First-principles data

O(2×1)/Mo(110) with threefold-hollow adsorption at θ_O = 0.5, C atom (in C9H24N3Zr; bonded to 2 H, N, C and Zr) of reacted Zr(NEtMe)4 (split into C9H24N3Zr (on Mo and O) and C3H8N (on Mo)), surface concentration Γ = 0.55 nm⁻²; r2SCAN on r2SCAN+rVV10 geometries (remark: other products may be lower); Bader charge of C (ground state) 0.30 e; Bader charge of C (with the core hole, counting its charge) -0.79 e; adsorbate's gain of Bader electrons with the core hole (which overstates the charge transfer) 0.50
NH2/NH-terminated a-Si3N4 (4.3 NH2 nm⁻², 4.3 NH nm⁻²), C atom (in C11H20O2; bonded to O and 2 C, and to N of the surface) of reacted 2,2,6,6-tetramethyl-3,5-heptanedione (enol) (inserted into a surface Si-N bond), surface concentration Γ = 0.43 nm⁻²; r2SCAN on r2SCAN+rVV10 geometries (remark: one small patch, and a learned potential made the glass; the surface is metastable, as it has a lower form; other products may be lower); Bader charge of C (ground state) 0.89 e; Bader charge of C (with the core hole, counting its charge) -0.21 e; adsorbate's gain of Bader electrons with the core hole (which overstates the charge transfer) 0.67
amorphous Al2O3 surface with OH at an areal density of 7.2 nm⁻², C atom (in C2H6Al; bonded to 3 H and Al; one of 2 alike) of the adsorbed product of the step O-H* + AlMe3 → O-AlMe2* + CH4, surface concentration Γ = 0.90 nm⁻²; r2SCAN on r2SCAN+rVV10 geometries (remark: one small patch, and a learned potential made the glass; the surface is metastable, as it has a lower form; the product may have lower forms); Bader charge of C (ground state) -0.71 e; Bader charge of C (with the core hole, counting its charge) -1.38 e; adsorbate's gain of Bader electrons with the core hole (which overstates the charge transfer) 0.11; range of the initial-state C 1s shifts over the like atoms (highest less lowest) 0.11 eV
hydroxylated hexagonal La2O3(0001) (10.0 OH/nm²), C atom (in C9H24N3Zr; bonded to 2 H, N and C; one of 3 alike) of the adsorbed product of the step O-H* + Zr(NEtMe)4 → O-Zr(NEtMe)3* + HNEtMe, surface concentration Γ = 0.83 nm⁻²; r2SCAN on r2SCAN+rVV10 geometries (remark: one of several forms of this termination; the surface is metastable, as it has a lower form; the product may have lower forms); Bader charge of C (ground state) 0.46 e; range of the initial-state C 1s shifts over the like atoms (highest less lowest) 0.39 eV
bare AlN(10-10) surface, C atom (in C6H16NSi; bonded to 3 H and C; C-C 1.54 Å; one of 3 alike) of reacted SiH3(NiPr2) (split into C6H16NSi (on Al and N) and H (on Al)), surface concentration Γ = 1.08 nm⁻²; r2SCAN on r2SCAN+rVV10 geometries (remark: other products may be lower); Bader charge of C (ground state) -0.12 e; Bader charge of C (with the core hole, counting its charge) -1.17 e; adsorbate's gain of Bader electrons with the core hole (which overstates the charge transfer) 0.18; range of the initial-state C 1s shifts over the like atoms (highest less lowest) 0.27 eV
bare 4H-SiC(11-20), C atom (in C2H5Zn; bonded to 3 H and C) of reacted ZnEt2 (split into C2H5Zn (on C and Si) and C2H5 (on Si)), surface concentration Γ = 0.93 nm⁻²; r2SCAN on r2SCAN+rVV10 geometries (remark: other products may be lower); Bader charge of C (ground state) -0.07 e; Bader charge of C (with the core hole, counting its charge) -1.11 e; adsorbate's gain of Bader electrons with the core hole (which overstates the charge transfer) 0.26
hydroxyl-covered anatase TiO2(001) with a terminal OH density of 4.7 × 10¹⁴ cm⁻², C atom (bonded to 3 H and Al; one of 2 alike) of intact adsorbed AlMe2Cl, surface concentration Γ = 0.78 nm⁻²; r2SCAN on r2SCAN+rVV10 geometries (remark: the real surface's full reconstruction is left out; at best metastable, as a reacted form is lower); Bader charge of C (ground state) -0.67 e; Bader charge of C (with the core hole, counting its charge) -1.38 e; adsorbate's gain of Bader electrons with the core hole (which overstates the charge transfer) 0.08; range of the initial-state C 1s shifts over the like atoms (highest less lowest) 0.11 eV
α-cristobalite SiO2 (101) with a trimethylsiloxy grafting density of 2.4 nm⁻² and a surface OH density of 2.4 nm⁻², C atom (in a molecule with no bond to the surface; bonded to 3 H and N; C-N 1.45 Å; one of 7 alike) of intact adsorbed Sn(NMe2)4, surface concentration Γ = 0.61 nm⁻²; r2SCAN on r2SCAN+rVV10 geometries (remark: one of several forms of this termination; at best metastable, as a reacted form is lower); Bader charge of C (ground state) 0.34 e; Bader charge of C (with the core hole, counting its charge) -0.77 e; adsorbate's gain of Bader electrons with the core hole (which overstates the charge transfer) 0.06; range of the initial-state C 1s shifts over the like atoms (highest less lowest) 0.23 eV
bare GaAs(110) surface, C atom (bonded to H and 2 O) of intact adsorbed HCOOH, surface concentration Γ = 0.74 nm⁻²; r2SCAN on r2SCAN+rVV10 geometries; Bader charge of C (ground state) 1.63 e
pristine NiSi(010) in the Pnma setting with b as the smallest lattice parameter, C atom (bonded to 3 H and N; one of 6 alike) of intact adsorbed ZrCp(NMe2)3, surface concentration Γ = 0.44 nm⁻²; r2SCAN on r2SCAN+rVV10 geometries (remark: the thin slab distorts; the surface is metastable, as it has a lower form; partly dissociated, with a bond stretched by over 18%); Bader charge of C (ground state) 0.37 e; range of the initial-state C 1s shifts over the like atoms (highest less lowest) 0.56 eV
adsorbate-free Ir (111) facet, C atom (bonded to H and 2 C, and to Ir of the surface; C-C 1.48 to 1.51 Å, C-surface Ir 2.10 Å; one of 2 alike) of intact adsorbed (1,3-cyclohexadiene)(methylcyclopentadienyl)iridium, surface concentration Γ = 0.98 nm⁻²; r2SCAN on r2SCAN+rVV10 geometries (remark: partly dissociated, with a bond stretched by over 18%); Bader charge of C (ground state) -0.08 e; Bader charge of C (with the core hole, counting its charge) -1.07 e; adsorbate's gain of Bader electrons with the core hole (which overstates the charge transfer) 0.95
clean cubic TaN(100) in a distorted geometry, C atom (bonded to 3 H and C; one of 3 alike) of intact adsorbed dicobalt hexacarbonyl tert-butylacetylene, surface concentration Γ = 0.65 nm⁻²; r2SCAN on r2SCAN+rVV10 geometries (remark: the thin slab distorts; the surface is metastable, as it has a lower form; a lower magnetic state wasn't used; partly dissociated, with a bond stretched by over 18%; the hole is probably overscreened in this small cell; a charge-transfer final state, so the main line may lie higher); Bader charge of C (with the core hole, counting its charge) -1.07 e; adsorbate's gain of Bader electrons with the core hole (which overstates the charge transfer) 0.69
bare Co(0001), C atom (in CH3Al; bonded to 3 H and Al) of reacted AlMeCl2 (split into CH3Al (on Co) and 2 × Cl (on Co)), coverage 1.19 per nm²; r2SCAN on r2SCAN+rVV10 geometries (remark: other products may be lower; the hole is probably overscreened in this small cell); Bader charge of C (with the core hole, counting its charge) -1.36 e; adsorbate's gain of Bader electrons with the core hole (which overstates the charge transfer) 0.88
hydroxylated wz-ZnO(0001) (5.6 μ-OH nm⁻²), C atom (bonded to O and 2 C) of intact adsorbed acetylacetone (enol), surface concentration Γ = 0.92 nm⁻²; r2SCAN on r2SCAN+rVV10 geometries (remark: the slab has an unscreened polarization field; at best metastable, as a reacted form is lower; a bond of the surface opens); Bader charge of C (ground state) 0.70 e
excess carbon atom in a-W36Si14N50, in one cell, at the most stable site, with nearby atoms Si 1.82, W 2.19, W 2.20, W 2.31, W 2.45, W 2.71 Å away; DFT-r2SCAN (remark: a learned potential made the glass); Bader charge of C -1.99 e; rough partial volume of C 4.6 Å³; largest displacement of a host atom (one of N) 1.47 Å
adsorbate-free Ru (0001) facet, C atom (bonded to 4 C; C-C 1.52 to 1.55 Å) of intact adsorbed 2,2,6,6-tetramethyl-3,5-heptanedione (enol), surface concentration Γ = 0.63 nm⁻²; r2SCAN on r2SCAN+rVV10 geometries; Bader charge of C (ground state) 0.09 e; Bader charge of C (with the core hole, counting its charge) -0.96 e; adsorbate's gain of Bader electrons with the core hole (which overstates the charge transfer) 0.61
bare, unpassivated (-111) surface of the monoclinic polymorph of ZrO2, C atom (bonded to 3 H and N; one of 6 alike) of intact adsorbed SiH(NMe2)3, surface concentration Γ = 0.75 nm⁻²; r2SCAN on r2SCAN+rVV10 geometries; Bader charge of C (ground state) 0.40 e; Bader charge of C (with the core hole, counting its charge) -0.73 e; adsorbate's gain of Bader electrons with the core hole (which overstates the charge transfer) 0.12; range of the initial-state C 1s shifts over the like atoms (highest less lowest) 0.50 eV
hydroxylated m-HfO2(-111) with terminal and bridging OH coverages of 2.3 and 2.3 nm⁻², C atom (in C12H29N3Ta; bonded to N and 3 C) of the adsorbed product of the step O-H* + Ta(NtBu)(NEt2)3 → O-Ta(NtBu)(NEt2)2* + HNEt2, surface concentration Γ = 0.76 nm⁻²; r2SCAN on r2SCAN+rVV10 geometries (remark: the product may have lower forms); Bader charge of C (ground state) 0.42 e; Bader charge of C (with the core hole, counting its charge) -0.66 e; adsorbate's gain of Bader electrons with the core hole (which overstates the charge transfer) 0.19
Si(100)-(2×1), with one H on each dimer atom, C atom (in C5H7NiO2; bonded to O and 2 C; one of 2 alike) of the adsorbed product of the step Si-H* + Ni(acac)2 → Si-Ni(acac)* + Hacac, coverage 0.85 per nm²; r2SCAN on r2SCAN+rVV10 geometries (remark: the product may have lower forms); Bader charge of C (ground state) 0.73 e; range of the initial-state C 1s shifts over the like atoms (highest less lowest) 0.05 eV
amorphous InGaZnO4 with 6.9 OH per nm², C atom (in C12H33N4Zr; bonded to 2 H, N and C; one of 4 alike) of reacted Zr(NEtMe)4 (turned into C12H33N4Zr (with H from the slab, on Ga and O)), coverage 0.43 per nm²; r2SCAN on r2SCAN+rVV10 geometries (remark: one small patch, and a learned potential made the glass; the surface is metastable, as it has a lower form; other products may be lower); Bader charge of C (ground state) 0.37 e; Bader charge of C (with the core hole, counting its charge) -0.74 e; adsorbate's gain of Bader electrons with the core hole (which overstates the charge transfer) 0.14; range of the initial-state C 1s shifts over the like atoms (highest less lowest) 0.54 eV
adsorbate-free Ta (110) facet, C atom (bonded to 3 H and N; one of 6 alike) of intact adsorbed HfCp(NMe2)3, surface concentration Γ = 0.81 nm⁻²; r2SCAN on r2SCAN+rVV10 geometries (remark: partly dissociated, with a bond stretched by over 18%); Bader charge of C (ground state) 0.29 e; Bader charge of C (with the core hole, counting its charge) -0.82 e; adsorbate's gain of Bader electrons with the core hole (which overstates the charge transfer) 0.64; range of the initial-state C 1s shifts over the like atoms (highest less lowest) 0.35 eV
excess carbon atom in a-MoN, one model cell, minimum-energy site, neighbouring Mo atoms at 2.02, 2.07, 2.07, 2.12 and 2.16 Å; DFT-r2SCAN (remark: a most stable site has a host atom moved to another place, and a lower one may have been missed; a learned potential made the glass); Bader charge of C -1.29 e; rough partial volume of C 3.7 Å³; largest displacement of a host atom (one of N) 2.80 Å
adsorbate-free Al (111) facet, C atom (in CO; bonded to O, and to Al of the surface) of the adsorbed product of the step W(CO)6 → W(CO)5* + CO*, surface concentration Γ = 0.91 nm⁻²; r2SCAN on r2SCAN+rVV10 geometries (remark: the product may have lower forms); Bader charge of C (ground state) 0.66 e; Bader charge of C (with the core hole, counting its charge) 0.00 e; adsorbate's gain of Bader electrons with the core hole (which overstates the charge transfer) 1.11
ZrHfO4 in Pc, monoclinic, complex of a substitutional C impurity at the O site and a substitutional Ga impurity at the Hf site, polar orthorhombic phase, Hf and Zr in alternate (001) planes, charge +3, on the O site with 2 Zr at 2.04 to 2.16 Å and 1 Hf at 2.13 Å, atom: C with 3 O at 1.41 to 1.44 Å, 1 Ga at 1.94 Å, 1 Hf at 2.82 Å and 1 Zr at 2.84 Å, part of the defect; DFT-r2SCAN; Bader charge of C (ground state) 1.22 e